DFT results

KNaEuNbO5 (P4/nmm) by Boltzmann equation in the hybrid HSE06 (remark: without scattering by spins) → κ_L,max/κ_L,min at room temperature (HSE06, BTE) 1.53, lattice contribution to the thermal conductivity at room temperature, minimized over direction (Boltzmann equation, HSE06 hybrid functional) 2.17 W/m·K, κ_l,avg (HSE06, T = 300 K) 2.94 W/m·K
MgCdSi2As4 (I-4) by Boltzmann equation in the hybrid HSE06 → κ_L,max/κ_L,min at room temperature (HSE06, BTE) 1.12, lattice contribution to the thermal conductivity at room temperature, minimized over direction (Boltzmann equation, HSE06 hybrid functional) 9.68 W/m·K, mode-averaged phonon linewidth normalized by frequency at room temperature with the HSE06 hybrid functional 0.7 %, average κ_L at room temperature (HSE06, BTE) 10.48 W/m·K
Mg2ZnTe3 (Cc) by Boltzmann equation in the hybrid HSE06 → κ_L,max/κ_L,min at room temperature (HSE06, BTE) 1.13, lattice contribution to the thermal conductivity at room temperature, minimized over direction (Boltzmann equation, HSE06 hybrid functional) 10.09 W/m·K, mean ratio of phonon linewidth to phonon frequency at room temperature from the Boltzmann equation with HSE06 force constants 0.93 %, average κ_L at room temperature (HSE06, BTE) 10.62 W/m·K, HSE06 mean lattice thermal conductivity κ_lat at room temperature including boundary scattering in 20 nm grains 1.98 W/m·K
Zn2NiSeO6 (C2/c) by Boltzmann equation in the hybrid HSE06 (remark: without scattering by spins) → κ_L,max/κ_L,min at room temperature (HSE06, BTE) 1.40, lattice contribution to the thermal conductivity at room temperature, minimized over direction (Boltzmann equation, HSE06 hybrid functional) 10.34 W/m·K, average κ_L at room temperature (HSE06, BTE) 12.75 W/m·K, HSE06 mean lattice thermal conductivity κ_lat at room temperature including boundary scattering in 20 nm grains 2.97 W/m·K